Computed values

PET-MAD-S 1.6 (machine-learned potential) gives Ge₂Sb₂Se₅ [Cm] a formation energy from the elements of -0.2 eV atom⁻¹.